Crystal; Symmetry; Case; Functional; Remark; Result
AlMo₂; Fmmm; -; r2SCAN+SOC; -; "density of states within about 0.2 eV of the Fermi energy 0.589 states/eV per atom; ⟨v_F⟩ 5.648 10⁵ m/s"
ordered Rb₁.₅K₀.₅S; P-4m2; -; BLYP; -; total (electronic + ionic) dielectric constant 7.0
Tl₂RbGd₃S₆; C2/m; -; PBEsol; -; net spin moment 1.75 μB/atom
Pt₅Mn; Cmmm; -; HISS; without LO-TO splitting; highest-frequency Γ mode without LO–TO splitting 221 1/cm
PoO₂; Fm-3m; (001) biaxial strain, ε = +1%; HSE06; -; frequency of the lowest Γ-point optical mode (negative values denote imaginary frequencies) -77.25 1/cm
Zn₂MgS₃; I-4m2; P = 2 GPa; HSE06; -; computed E_gap 3.80 eV
ordered BaMg₀.₅Cd₁.₅Ge₂; C222; -; LDA; -; computed E_gap 0.00 eV
Ga₂CoSe₄; I-42m; -; PBEsol; -; cell volume per atom 22.8 Å^3/atom